DFT results

Q: What does PBEsol give for (Ca, Ta)-codoped w-GaN with Ca on 4.17% and Ta on 2.08% of cation sites (zero pressure, single Ga45Ca2TaN48 SQS realization, uniform (no nucleation or domain walls) switching through the layered hexagonal structure) (remark: the same calculation in r2SCAN+rVV10 missed its lab check; real films switch at far lower fields)?
A: The intrinsic switching field from the maximum slope of the energy path, forward is 35.7 MV/cm and the E_c (intrinsic, max. path slope, backward) is 35.6 MV/cm.

Task: estimate the r2SCAN result for an Al-on-Ta substitution in B-tantalum pentoxide in C2/c.
Answer: nearest-neighbor Al-O distance (charge state 0) 1.79 Å, Al displacement from the ideal lattice site, charge state 0 0.18 Å, nearest-neighbor Al-O distance (charge state -1) 1.86 Å and Al displacement from the ideal lattice site, charge state -1 0.19 Å

Q: What does r2SCAN+rVV10 give for a shorted capacitor of wurtzite Al0.67Sc0.33N (0001) between Al(111) electrodes (8 cation planes thick, ordered alloy with zigzag chains of the rarer cation, fcc Al strained to fit the film, abrupt single-domain model, with 2/3 N added for each outermost cation at its top interface, polarized toward the top interface, at the interface that the polarization points toward) (remark: not checked against measurements; an electrode reconstructed)?
A: The interlayer spacing between the last cation layer of the film and the first electrode layer is 2.92 Å, the buckling of the first electrode layer is 0.32 Å, the Q_Bader/A of the electrode's nearer half is 12.90 e/nm², the avg. Bader charge, outermost film N is -2.32 e and the max. height of film N above the film's terminating cation layer is 1.91 Å.

Task: estimate the binary-encounter-Bethe (BEB) theory on Hartree-Fock orbitals with an ωB97M-V threshold result for gaseous Ru(allyl)2 (name: bis(allyl)ruthenium) (remark: not checked against measurements; Hartree-Fock's electronic state may differ from DFT's; a ground state's spin is unsure).
Answer: electron-impact ionization rate constant (Maxwellian EEDF, T_e = 2 eV) 1.4e-15 m³/s, electron-impact ionization rate constant (Maxwellian EEDF, T_e = 3 eV) 7.5e-15 m³/s, electron-impact ionization rate constant (Maxwellian EEDF, T_e = 5 eV) 3.8e-14 m³/s and electron-impact ionization rate constant (Maxwellian EEDF, T_e = 10 eV) 1.7e-13 m³/s

Q: What does r2SCAN (VASP) give for vanadium substituting for silicon at a (0001) quadruple Shockley-type stacking fault, (4,4) in Zhdanov notation, in silicon carbide in P6_3mc (polytype 4H, Zhdanov numbers along the outward normal of the Si face, net charge +1)?
A: The Bader charge of V at the site nearest the fault plane is 1.7 e, the minimum V–C separation for the site nearest the fault plane is 1.910 Å, the V off-site displacement (site nearest the fault plane) is 0.01 Å, the net atomic charge of V from Bader analysis, far from the fault is 1.7 e, the minimum V–C distance far from the fault plane is 1.922 Å and the off-site shift Δr(V) at a site remote from the fault is 0.04 Å.

Q: What does HSE06 on r2SCAN geometries give for an O atom (bonded to 1 In and 3 Zn; 3.18 Å from the defect) at an O vacancy (charge +2; the missing O was bonded to 2 In and 2 Zn; nearest metals Zn at 1.9 Å, In at 2.2 Å, In at 2.3 Å, Zn at 2.6 Å and Ga at 3.2 Å) in amorphous In-Ga-Zn-O (In:Ga:Zn = 5:1:6) (remark: such values missed their lab check; a learned potential made the glass; the sign means little, as η is near 1)?
A: The C_Q (e²qQ/h) of ¹⁷O is -3.06 MHz.

Q: What does RPBE//rev-vdW-DF2 give for the reaction Ta(N(CH3)2)2(NH2)* → Ta(N(CH3)2)2(NH)* + H* on N-terminated ε-TaN(10-11) (remark: this method puts whole depositions too far uphill)?
A: The reaction energy E_rxn, non-interacting separate adsorbates is -1.46 eV.

Q: What does HSE06 (partly with r2SCAN force constants) + T-matrix and Boltzmann transport give for an Al-on-Ga substitution in wurtzite gallium nitride (charge q = 0, n_def = 1×10²⁰ cm⁻³) (remark: the same calculation in r2SCAN missed its lab check)?
A: The mean phonon relaxation rate due to defect scattering at 1 THz is 0.017 ns⁻¹, the mean phonon relaxation rate due to defect scattering at 1.5 THz is 0.085 ns⁻¹, the mean phonon relaxation rate due to defect scattering at 2 THz is 0.27 ns⁻¹, the mean phonon relaxation rate due to defect scattering at 3 THz is 1.4 ns⁻¹, the mean phonon relaxation rate due to defect scattering at 4 THz is 4.9 ns⁻¹ and the mean phonon relaxation rate due to defect scattering at 6 THz is 38 ns⁻¹.

Task: estimate the r2SCAN+rVV10 result for the reaction N-H* + MoCl5 → N-MoCl4* + HCl at a full inhibitor layer of (dimethylamino)trimethylsilane (bound by SiMe3(NMe2) + H* → SiC3H9* + C2H7N; 2.5 per nm²), less one molecule per cell, on a-Si2N2O (NH2: 1.7 nm⁻², OH: 3.4 nm⁻², NH: 3.4 nm⁻²) (1.18 nm² surface unit cell) (remark: not checked against measurements; its edge-sharing tetrahedra may be unusually reactive; one patch of a glass that a learned potential made; the slab has a lower form).
Answer: E_TS relative to the separated reactants 0.26 eV, activation energy from the adsorbed state 0.99 eV, change in transition-state energy on inhibition, inhibited minus uninhibited, most favourable site on each surface 0.81 eV, reaction energy from the separated reactants to the adsorbed products -0.21 eV and reaction energy between isolated reactants and isolated products 0.06 eV

Task: estimate the PBE0-D3(BJ)//ωB97X-D3(BJ) result for the gas-phase dissociative ionization e⁻ + SnMe(NH2) → Sn(NH2)⁺ + CH3 + 2 e⁻ (remark: not checked against measurements).
Answer: 0 K thermochemical threshold energy 9.04 eV

Q: What does r2SCAN-D4//ωB97X-D3(BJ) give for the gas-phase dissociative ionization e⁻ + GaH2(NEtMe) → GaH(NEtMe) + H⁺ + 2 e⁻ (remark: not checked against measurements)?
A: The 0 K thermochemical threshold energy is 16.95 eV.

Q: What does PBE0-D3(BJ)/SMD//B3LYP-D4 give for SiH2(CH3)(SiH2OH) + HF → SiH3(CH3) + SiH2F(OH) (in water) (1 M undissociated species in pure water, implicit solvent only) (remark: checked against only a few measurements; the continuum hydrates HF too weakly)?
A: The free-energy change ΔG from reactants to products at 25 °C is -133.1 kJ/mol.

Task: estimate the LDA on r2SCAN+rVV10 geometries result for a shorted metal-ferroelectric-metal structure of Pca2_1 Hf0.5Zr0.5O2(001) with Mo(110) as top and bottom electrodes (8 cation planes thick, ordered alloy, bcc Mo strained to fit the film, abrupt single-domain model, polarization counted from cubic fluorite, with La in place of all the outermost cations and 1/2 O removed for each outermost cation at its top interface, at the bottom electrode) (remark: the same calculation in r2SCAN+rVV10 missed its lab check; includes any change in the interface's bonding).
Answer: change in electron barrier height on polarisation reversal (pointing away from the electrode minus towards it) 0.14 eV

Task: estimate the HSE06 result for Al on Si's site next to a vacancy of Si in diamond cubic Si in Fd-3m (net spin 2 μB at charge -1 and 1 μB at charge -2) (remark: the spin is unsure; it has rearranged away from the named sites; from an extrapolated curve; such barriers missed their lab check, and real ones can be far lower).
Answer: classical electron capture barrier at charge -1 from the configuration coordinate diagram 0.02 eV

Task: estimate the HSE06 ΔSCF on r2SCAN+rVV10 geometries result for a C atom (in C2H6In; bonded to 3 H and In; one of 2 alike) of the adsorbed product of the step O-H* + InMe3 → O-InMe2* + CH4 on hydroxyl-terminated wurtzite ZnO(0001) with bridging OH at a surface density of 5.6 nm⁻² (at a coverage of 0.92/nm²) (remark: its lab check passed, but had no case like this; the slab has an unscreened polarization field; the slab's own field lowers the top's lines by roughly 0.2 eV against the substrate's; the product may have lower forms).
Answer: binding energy E_b of the carbon 1s level with respect to the vacuum level of the surface without adsorbates (calibrated to one measured line) 287.18 eV

Q: What does rev-vdW-DF2 with spin-orbit coupling give for AbC AcB-stacked antiparallel bilayer HfS2 (stacking read from the bottom up, capitals denote anions, electrostatically doped in a symmetric double-gate geometry, carrier temperature 300 K, ions clamped) (remark: not checked against measurements)?
A: The fraction of carriers in layer 1 from the bottom at an electron density of 0.3×10¹³ cm⁻² is 0.29, the fraction of carriers in layer 2 from the bottom at an electron density of 0.3×10¹³ cm⁻² is 0.71, the fraction of carriers in layer 1 from the bottom at an electron density of 1×10¹³ cm⁻² is 0.38, the fraction of carriers in layer 2 from the bottom at an electron density of 1×10¹³ cm⁻² is 0.62, the fraction of carriers in layer 1 from the bottom at an electron density of 3×10¹³ cm⁻² is 0.45 and the fraction of carriers in layer 2 from the bottom at an electron density of 3×10¹³ cm⁻² is 0.55.